Computed values

Y3PdCu3 (space group Imm2) by DFT-r2SCAN → reflectance (450 nm) 43 %, reflectance (550 nm) 55 %, reflectance (633 nm) 68 %, reflectance (650 nm) 70 %
Sr3Pd6As4P2 (space group Immm) by DFT-r2SCAN → reflectance (450 nm) 43 %, reflectance (550 nm) 45 %, reflectance (633 nm) 50 %, reflectance (650 nm) 49 %
Pd4Cu (space group I4/mmm) by DFT-r2SCAN → reflectance (450 nm) 64 %, reflectance (550 nm) 67 %, reflectance (633 nm) 71 %, reflectance (650 nm) 71 %
MnNiP4 (space group P2/m) by DFT-r2SCAN → reflectance (450 nm) 46 %, reflectance (550 nm) 51 %, reflectance (633 nm) 52 %, reflectance (650 nm) 52 %
SrAg2Au3 (space group Cmcm) by DFT-r2SCAN → reflectance (450 nm) 54 %, reflectance (550 nm) 66 %, reflectance (633 nm) 67 %, reflectance (650 nm) 67 %
Cr2Co3Zn (space group P4/mmm) by DFT-r2SCAN → reflectance (450 nm) 60 %, reflectance (550 nm) 61 %, reflectance (633 nm) 59 %, reflectance (650 nm) 59 %
CeTcSi (space group Pnma) by DFT-r2SCAN → reflectance (450 nm) 52 %, reflectance (550 nm) 55 %, reflectance (633 nm) 56 %, reflectance (650 nm) 57 %
HfTi4Rh5 (space group P4/mmm) by DFT-r2SCAN → reflectance (450 nm) 46 %, reflectance (550 nm) 43 %, reflectance (633 nm) 48 %, reflectance (650 nm) 49 %
Hf2Zn2Ga (space group Cmmm) by DFT-r2SCAN → reflectance (450 nm) 48 %, reflectance (550 nm) 50 %, reflectance (633 nm) 52 %, reflectance (650 nm) 52 %
Y2Rh3Zn (space group P63/mmc) by DFT-r2SCAN → reflectance (450 nm) 57 %, reflectance (550 nm) 55 %, reflectance (633 nm) 58 %, reflectance (650 nm) 58 %
SrPt2ZnGa (space group I-4m2) by DFT-r2SCAN → reflectance (450 nm) 49 %, reflectance (550 nm) 49 %, reflectance (633 nm) 57 %, reflectance (650 nm) 57 %
HT-TiPtGe (space group Pnma) by DFT-r2SCAN → reflectance (450 nm) 49 %, reflectance (550 nm) 51 %, reflectance (633 nm) 53 %, reflectance (650 nm) 53 %
WPt6Cu (space group P4/mmm) by DFT-r2SCAN → reflectance (450 nm) 66 %, reflectance (550 nm) 70 %, reflectance (633 nm) 71 %, reflectance (650 nm) 71 %
Nb6CrGa (space group Pm-3) by DFT-r2SCAN → reflectance (450 nm) 61 %, reflectance (550 nm) 62 %, reflectance (633 nm) 66 %, reflectance (650 nm) 67 %
BaCaPt2Sn2 (space group P-3m1) by DFT-r2SCAN → reflectance (450 nm) 49 %, reflectance (550 nm) 47 %, reflectance (633 nm) 49 %, reflectance (650 nm) 55 %
Ca3PtZn8 (space group R-3m) by DFT-r2SCAN → reflectance (450 nm) 66 %, reflectance (550 nm) 72 %, reflectance (633 nm) 66 %, reflectance (650 nm) 65 %